intermetallic TaZn8 (110) [I4/mmm], 11.6 Å thick layer
functional: r2SCAN+rVV10+SOC
work function: 4.36 eV

intermetallic Co16Al15W [Fm-3m]
functional: r2SCAN+rVV10
D(E) averaged from about 0.4 eV below to about 0.4 eV above E_F: 0.419 states/eV per atom
spin polarisation in the vicinity of the Fermi level: 50.73 %
max. atomic spin moment m_s: 0.550 μ_B

zirconium titanium molybdenum carbide ZrTiMo2C4 [P-1], Nb_Zr center, substitution level 1/4
functional: optB88-vdW
D(E) averaged from about 0.4 eV below to about 0.4 eV above E_F: 0.334 states/eV per atom

CaPS3, Va_Ca^0 center in a sheet, 40-atom simulation cell
functional: r2SCAN+D3(BJ)-ATM
total spin magnetic moment of the cell: 2 μ_B
max. atomic spin moment m_s: 0.191 μ_B

intermetallic PtNi6Zn2 (100) [C2/m], 7.6 Å thick layer
functional: DFT-HSE06
calculated band-gap energy: 0.00 eV

intermetallic LiCaSn (11-20) [P-6m2], 4.9 Å thick layer
functional: DFT-HSE06
D(E) averaged from about 0.2 eV below to about 0.2 eV above E_F: 0.317 states/eV per atom

delafossite silver indium oxide, Cr_Ag center, Cr doping level: 25%
functional: DFT-r2SCAN
remark: doubtful: differences from other cells or methods may come from unequal k-meshes, smearings or other settings
max. atomic spin moment m_s: 3.446 μ_B

columbite-type SnO2, Re substituting for Sn, 1 in 8
functional: r2SCAN+D3(BJ)
energy of substitution: 1.65 eV